Simulation summary

We ran r²SCAN+rVV10 on Au2 Bi1 Ca3 [No. 164] and found that its net spin moment is 0.00 Bohr magnetons per atom.
When Cu1 K1 S1 [No. 62] is calculated with r²SCAN+rVV10, the volume per atom is 28.6 Å3/atom.
When chalcopyrite MgSnAs2 [No. 122] (bands: hse06, direction: fastest, kelvin: 600, field: 100, length: 50, height: 0.78) is calculated with ensemble Monte Carlo (on r²SCAN's valleys corrected by HSE06, with an input set by hand) (remark: with an input chosen by hand), the average electron velocity over the first 50 nm at 100 kV/cm and 600 K is 3.64 10⁷ cm/s and the Monte Carlo electron mobility along the field at 600 K is 1500 cm²/Vs.
We ran r²SCAN on Hf1 Mg1 O3 [No. 148] (temperature: 300) and found that its lattice thermal conductivity along [001] at 300 K obtained by solving the BTE with r2SCAN force constants is 9.49 W/m·K.
We ran r²SCANh on As1 Ga1 S1 Zn1 [No. 160] and found that its volume per atom is 21.2 Å3/atom.
When Mo4 Nb5 Ti2 [No. 12] is calculated with r²SCAN, the Ep,mid/Ep,max of the three principal plasma energies is 0.79, the solar absorptance of a flat surface is 33 %, the visible light transmittance of a film 200 nm thick is 0.00 %, the Q_LSP (−ε′/ε″) at 555 nm is 0.13, the reflectance R at λ = 555 nm is 60 % and the polarization-dependent reflectance difference (555 nm) is 3 points.
When normal spinel MgIn2S4 is calculated with MPB, on r²SCAN+rVV10 with the gap of HSE06, the minimum pitch between two waveguides at 1550 nm is 1770 nm.
When La12Ni6Pb [Im-3] is calculated with r²SCAN, the theoretical density is 6.85 g/cc, the decomposition energy (negative if stable) is -9 meV/atom, the cohesive energy is 4.41 eV atom⁻¹ and the electronic density of states at the Fermi level N(EF) is 1.11 per eV per atom.
When the (213) surface of Cu4TiTe4 [I-42m] is calculated with r²SCAN+rVV10 (remark: may be polar), the specific surface energy is 0.64 J m⁻².
When K2 P2 S6 Sn1 [No. 147] is calculated with HSE06 with spin-orbit coupling where it matters, at 300 K, the density of states effective mass of holes calculated with the HSE06 hybrid functional is 3.20 m_e and the m*_DOS,e (HSE06) is 0.36 m_e.
We ran isotropic Eliashberg theory in r²SCAN on As3 Ge3 Ti10 [No. 189] and found that its Tc from the isotropic Eliashberg equations using r2SCAN with any SOC correction applied is 0.2 K.
When As2 O1 Se2 [No. 2] is calculated with r²SCAN+rVV10, the shear elastic modulus is 14 GPa and the elastic modulus is 33 GPa.
When Lu4B3C4 [C2/m] (species: O2) is calculated with r²SCAN, the negative of the reaction energy for O2 uptake is 11.11 eV per molecule and the relative mass taken up as O2 in the first step is 7.7 %.
When Sr5Bi2O2 [P4/mmm] is calculated with r²SCAN, the lattice thermal conductivity κa at 300 K from r2SCAN BTE calculations is 2.27 W/m·K, the BTE-calculated b-direction phonon thermal conductivity κph at 300 K in r2SCAN is 2.27 W/m·K, the lattice thermal conductivity along [001] at 300 K obtained by solving the BTE with r2SCAN force constants is 1.93 W/m·K, the phonon mean free path at which the normalized cumulative κL reaches 0.5 (BTE with r2SCAN, T = 300 K) is 10.9 nm, the average lattice thermal conductivity κL at 300 K without isotope scattering (Boltzmann transport equation, r2SCAN) is 2.16 W/m·K and the four-phonon scattering fraction for heat-carrying modes at 300 K from the Boltzmann transport equation with r2SCAN is 9.6 %.
We ran PBEsol, of the electrons alone, at long wavelengths on Ca2InTaO6 [P21/c] and found that its index of refraction (n) is 2.138 and its optical anisotropy Δn is 0.029.
We ran r²SCAN+rVV10, for the best-conducting or the mean polarisation on Bi2 Mn1 Zr6 [No. 189] (remark: above a zero of ε1 at 0.66 eV that is too damped to count) and found that its lowest plasmon energy (best-conducting or mean polarization) is 16.53 eV.
When lepidocrocite (FeO2H) [No. 63] is calculated with Meep, on r²SCAN+U with the gap of HSE06, the extinction ratio of the wire grid at 248 nm is 22.2 dB and the WGP transmittance at 248 nm is 51 %.
When Al7 Ho3 Pt4 [No. 12] is calculated with r²SCAN, the Ep,mid/Ep,max of the three principal plasma energies is 0.65, the solar absorptance of a flat surface is 37 %, the visible light transmittance of a film 10 nm thick is 26 %, the Q_LSP (−ε′/ε″) at 633 nm is 0.38, the reflectance R at λ = 633 nm is 62 % and the polarization-dependent reflectance difference (633 nm) is 2 points.
We ran r²SCAN+rVV10 on the (001) surface of Ba5Sb2O2 [P4/mmm] (remark: may be polar) and found that its specific surface energy is 0.67 J m⁻².
When Ni4 O9 V2 [No. 165] is calculated with Boltzmann equation in r²SCAN+U, the κC/(κP + κC) at T = 300 K (r2SCAN+U phonon BTE) is 11.29 % and the mean relative phonon linewidth at 300 K (BTE, r2SCAN+U) is 2.49 %.
We ran r²SCAN+rVV10 on the (103) surface of defect chalcopyrite CdGa2Te4 [I-4] and found that its specific surface energy is 0.51 J m⁻².
We ran r²SCAN+rVV10 on the (100) face of Hf2 Sb3 Te1 [No. 58] and found that its specific surface energy is 0.84 J m⁻².
We ran r²SCAN on B32 LiIn and found that its shear elastic modulus is 17 GPa and its elastic modulus is 45 GPa.
We ran HSE06, with a core hole on Al1 Au3 Na4 [No. 140] (element: Al) and found that its HSE06 site-to-site Al 2p3/2 BE range (max − min) is 0.00 eV.
When orthorhombic HoCrO3 is calculated with r²SCAN, the heat of formation is -3.25 eV atom⁻¹.
When MgCdSe2 [P-4m2] is calculated with DD-r²SCANH with spin-orbit coupling, the Eg^dir − Eg (DD-r2SCANH) is 0.00 eV.
When Hf1 N1 Zr1 [No. 31] is calculated with r²SCAN, the K0 is 190 GPa.
We ran r²SCAN on O3 Rh1 Y1 [No. 62] and found that its net spin moment is 0.00 Bohr magnetons per atom.
We ran Boltzmann equation in r²SCAN+rVV10 on Mo2SeS3 [P3m1] and found that its ratio of coherence conductivity κc to total lattice thermal conductivity κL at 300 K (BTE with the r2SCAN functional) is 0.07 %, its anisotropy factor κ_lat(max)/κ_lat(min) at T = 300 K from the BTE with the r2SCAN meta-GGA is 45.45, its r2SCAN BTE phonon thermal conductivity κph in the direction of poorest heat conduction at 300 K is 1.80 W/m·K, its mean relative phonon linewidth at 300 K (BTE, r2SCAN) is 0.22 % and its r2SCAN BTE lattice thermal conductivity at 300 K, averaged over x, y and z is 55.27 W/m·K.
We ran r²SCAN+rVV10 on the (31-1) surface of NbCl4 [C2/m] and found that its specific surface energy is 0.23 J m⁻².
We ran r²SCAN on Ca4 O19 Ta6 [No. 197] and found that its r2SCAN-calculated ε_inf is 4.11.
When the (105) surface of Sc4MgZn5 [P4/mmm] is calculated with r²SCAN, the specific surface energy is 1.34 J m⁻².